Calculated properties

Within HSE06, MnPtNi2 (P4/mmm) is found to have a formation energy from the elements of -0.48 eV atom⁻¹. Within PET-OMat-S (machine-learned potential), MgPb2ZnSe4 (P-42m) is found to have a formation energy from the elements of -0.62 eV atom⁻¹. Within AM05, NaAg4Br5 (I4/mmm) (remark: doubtful: it includes the strain energy of another functional's geometry) is found to have a formation energy from the elements of -0.53 eV atom⁻¹. Ta2CO (P-3m1) was studied in SevenNet-l3i5 (machine-learned potential), where its formation energy from the elements equals -0.78 eV atom⁻¹. Within PBEsol, Cu2ZnGeS3Te (Cm) is found to have a formation energy from the elements of -0.37 eV atom⁻¹. Within HSE06, CuHg2GaSe4 (I-4) is found to have a formation energy from the elements of -0.47 eV atom⁻¹. Within OFR2, Mo2S3Se (Pm) (remark: doubtful: it includes the strain energy of another functional's geometry) is found to have a formation energy from the elements of -0.79 eV atom⁻¹. Within HSE06, WNi3In2 (P4/mmm) is found to have a formation energy from the elements of 0.03 eV atom⁻¹. Within BEEF-vdW, CsRbK2Cl4 (P2/m) is found to have a formation energy from the elements of -2.12 eV atom⁻¹. Ag2HgSnSeS3 (Cm) was studied in HSE06, where its formation energy from the elements equals -0.33 eV atom⁻¹. Within HSE06, Sn2GePb5 (Cmm2) is found to have a formation energy from the elements of 0.21 eV atom⁻¹. ScZn3GaS6 (R3m) was studied in HSE06, where its formation energy from the elements equals -1.13 eV atom⁻¹.